Q: What does GGA-PBEsol give for coloradoite (HgTe) (+3% shear strain between [110] and [001])?
A: The E(ε) − E(0) is 1.903 meV per atom and the tangential stress is 0.608 GPa.

Task: estimate the PW91 result for alpha-WO3 (P4/nmm) (-1.5% biaxial strain in the (100) plane, other dimensions held) (remark: doubtful: it includes the strain energy of another functional's geometry).
Answer: E(ε) − E(0) 27.91 meV per atom

Task: estimate the GGA-PBE result for 8H-ZnS (P6_3mc) (+4.5% uniaxial strain along [0001]).
Answer: E(ε) − E(0) 14.12 meV per atom and uniaxial tensile stress (negative in compression) 4.982 GPa

Q: What does Stillinger-Weber (force field) give for ordered ZnSe0.4Te0.6 (I-4m2) (-1.5% uniaxial strain along [001])?
A: The E(ε) − E(0) is 1.112 meV per atom and the uniaxial tensile stress (negative in compression) is -0.888 GPa.

Q: What does GGA-PBEsol give for GaCuS2 (P3m1) (-3% biaxial strain in the (0001) plane, other dimensions held)?
A: The E(ε) − E(0) is 22.70 meV per atom.

Task: estimate the GGA-PBEsol result for PbCdSn2S4 (C2/m) (-0.75% biaxial strain in the (100) plane).
Answer: E(ε) − E(0) 0.706 meV per atom and average in-plane normal stress (+ tensile, − compressive) -0.582 GPa

Task: estimate the PET-OMAD-S (machine-learned potential) result for VSc2N3 (P-3m1) (+2.4% uniaxial strain along [11-20]).
Answer: E(ε) − E(0) 6.877 meV per atom and uniaxial tensile stress (negative in compression) 9.109 GPa

Q: What does MACE-MPA-0 (machine-learned potential) give for HfZrO4 (Pmmn) (+2.4% biaxial strain in the (001) plane, other dimensions held)?
A: The E(ε) − E(0) is 22.17 meV per atom and the average in-plane normal stress (+ tensile, − compressive) is 12.28 GPa.

Q: What does Stillinger-Weber (force field) give for ordered Cd0.625Hg0.375Te (Pm) (+3% biaxial strain in the (010) plane, other dimensions held)?
A: The E(ε) − E(0) is 17.73 meV per atom and the average in-plane normal stress (+ tensile, − compressive) is 2.650 GPa.

Task: estimate the r²SCAN result for ordered Sn2.25Si0.75O4 (C222) (+3% biaxial strain in the (001) plane).
Answer: E(ε) − E(0) 14.25 meV per atom and average in-plane normal stress (+ tensile, − compressive) 4.731 GPa

Q: What does MEAM (force field) give for Co7Fe9 (Pm-3m) (-2.4% uniaxial strain along [110])?
A: The E(ε) − E(0) is 4.055 meV per atom and the uniaxial tensile stress (negative in compression) is -4.378 GPa.

Q: What does MACE-MPA-0 (machine-learned potential) give for LiZnSb (P4/nmm) (+1.5% biaxial strain in the (100) plane)?
A: The E(ε) − E(0) is 1.378 meV per atom and the average in-plane normal stress (+ tensile, − compressive) is 0.688 GPa.

Q: What does spline MEAM (force field) give for Ti (P6/mmm) (+1% uniaxial strain along [11-20])?
A: The E(ε) − E(0) is 0.659 meV per atom and the uniaxial tensile stress (negative in compression) is 1.236 GPa.

Q: What does SevenNet-l3i5 (machine-learned potential) give for Mg3Au (P63/mmc) (+1.6% biaxial strain in the (0001) plane, other dimensions held)?
A: The E(ε) − E(0) is 4.422 meV per atom and the average in-plane normal stress (+ tensile, − compressive) is 2.058 GPa.

Q: What does PET-OMAD-S (machine-learned potential) give for GeSb2Te4 (R-3m) (+1.5% biaxial strain in the (10-10) plane, other dimensions held)?
A: The E(ε) − E(0) is 4.356 meV per atom and the average in-plane normal stress (+ tensile, − compressive) is 1.569 GPa.

Task: estimate the PBE+D3 result for fluorite CeO2 (-0.5% biaxial strain in the (001) plane).
Answer: E(ε) − E(0) 0.908 meV per atom and average in-plane normal stress (+ tensile, − compressive) -1.945 GPa

Task: estimate the PET-MAD-S 1.6 (machine-learned potential) result for ScYN2 (P3m1) (+2% biaxial strain in the (0001) plane, other dimensions held).
Answer: E(ε) − E(0) 12.80 meV per atom and average in-plane normal stress (+ tensile, − compressive) 7.573 GPa

Task: estimate the MACE-MPA-0 (machine-learned potential) result for NiPd3Pt4Si8 (Pm) (+3% biaxial strain in the (001) plane, other dimensions held).
Answer: E(ε) − E(0) 27.18 meV per atom and average in-plane normal stress (+ tensile, − compressive) 8.957 GPa

Task: estimate the PET-OMAD-S (machine-learned potential) result for AlLuO3 (P6_3/mmc) (-1.5% biaxial strain in the (10-10) plane, other dimensions held).
Answer: E(ε) − E(0) 6.846 meV per atom and average in-plane normal stress (+ tensile, − compressive) -6.274 GPa

Task: estimate the Stillinger-Weber (force field) result for a sheet of WTe2 (-1% biaxial strain in its plane).
Answer: E(ε) − E(0) 2.428 meV per atom and mean in-plane stress (σxx + σyy)/2 (negative in compression) -1.075 N/m

Task: estimate the PET-OMat-S (machine-learned potential) result for PdPtFe6 (P4/mmm) (+3.6% shear strain between [100] and [001]).
Answer: E(ε) − E(0) 3.670 meV per atom and tangential stress 2.555 GPa

Q: What does PET-OMAD-S (machine-learned potential) give for B2 ScRu (Pm-3m) (+1% biaxial strain in the (111) plane)?
A: The E(ε) − E(0) is 1.673 meV per atom and the average in-plane normal stress (+ tensile, − compressive) is 1.711 GPa.

Q: What does GFN1-xTB (tight binding) give for CuAu-I Ga0.5Al0.5As (+1% uniaxial strain along [001])?
A: The E(ε) − E(0) is 0.368 meV per atom and the uniaxial tensile stress (negative in compression) is 0.537 GPa.

Task: estimate the GGA-PBE result for corundum-type In2O3 (R-3c) (+2% biaxial strain in the (0001) plane).
Answer: E(ε) − E(0) 9.050 meV per atom and average in-plane normal stress (+ tensile, − compressive) 5.577 GPa